When a surface N atom (bonded to H and 2 Si, and to Al of the adsorbate; 0.9 Å below the adsorbate-free surface's top heavy atom) beside intact adsorbed AlMe2Cl on amorphous Si3N4 bearing 4.3 NH2 groups and 4.3 NH groups per square nanometer (adsorption density 0.86 nm⁻²) is calculated with r²SCAN on r²SCAN+rVV10 geometries (remark: one small patch, and a learned potential made the glass; the surface is metastable, as it has a lower form), the ground-state q_Bader(N) is -2.06 e and the Bader charge of N with the core hole (hole charge included) is -1.66 e.